We ran PBE on Pb$_{6}$SeTe$_{5}$ (space group C2/m) and found that its minimum distance from Te to its nearest neighbors is 3.252 Å and its longest Te–X distance (X = first-shell neighbor) is 3.295 Å.

When Ni$_{2}$KF$_{6}$ (space group C2/c) is calculated with r2SCAN, the magnetic moment is 0.0 μB/atom.

We ran PBEsol on GaInO$_{3}$ (space group R$\bar{3}$) ((0001) biaxial strain, ε = +0.5%) and found that its electron band mass is 0.18 m_e.

We ran r2SCAN on RhHfGe (space group P$\bar{6}$2m) (+2% strain along the [0001] axis, no transverse cell relaxation) and found that its ⟨d$_{NN}$⟩ is 2.616 Å, its minimum distance from Hf to its nearest neighbors is 2.793 Å and its longest Hf–X distance (X = first-shell neighbor) is 3.384 Å.